DFT results

Task: estimate the rev-vdW-DF2 result for NpOBr [P4/nmm].
Answer: net magnetization 1.33 μB per atom

Task: estimate the DFT-r2SCAN result for the point defect B_i× in YTi3Pd12 [P4/mmm] (32-atom cell).
Answer: maximum host-atom displacement Δr_max 0.179 Å

Q: What does DFT-r2SCAN give for a (100) film of Ca4GeS5 (about 9 Å thick (on the ordered crystal's own axes), with Zn for the outermost Ca)?
A: The calculated band-gap energy is 2.49 eV.

Q: What does MS0 give for the (11-20) surface of Mg3Hf2 [R-3m] (7.9 Å film)?
A: The electron work function is 3.42 eV.

Q: What does DFT-PBEsol give for the (101) surface of MnPd4Al5 [P4/mmm] (11.8 Å film)?
A: The surface energy is 2.04 J/m2.

Task: estimate the DFT (LDA) result for the point defect As_i× in In3GaAs4 [P-4m2] (32-atom cell, from the pure elements) (remark: doubtful: it includes the strain energy of another functional's geometry).
Answer: energy of formation 2.31 eV

Q: What does DFT-HSE06 give for the (010) facet of Li2TlCl3 [Immm] (10.2 Å film)?
A: The calculated band-gap energy is 5.00 eV.

Task: estimate the DFT-r2SCAN result for the point defect Na_Li× in NaLiPo [P4/nmm] (24-atom cell, from the pure elements).
Answer: energy of formation 0.41 eV

Task: estimate the DFT-r2SCAN result for V substituting for Cr in MgCrPd6 [Pmmm] (1 in 4).
Answer: cell parameter a 3.909 Å, lattice parameter b 3.909 Å, lattice parameter c 7.810 Å, average of the 12 shortest interatomic distances from the doping site 2.727 Å and per-atom volume change ΔV/V0 -0.261 %

Task: estimate the r2SCAN+rVV10 result for Ge2SnCl8 [C2/m] (remark: doubtful).
Answer: electron band mass 0.83 m0

Q: What does DFT-r2SCAN give for Sc6RhAs2 [P-62m]?
A: The cell volume per atom is 20.1 A^3/atom.

Task: estimate the DFT-r2SCAN result for the (10-10) surface of La3Rh2CuIn3 [P-62m] (6.5 Å film).
Answer: average nearest-neighbor distance ⟨dNN⟩ 2.803 Å, slab thickness between the outermost nuclei 5.283 Å and shortest interatomic distance 2.697 Å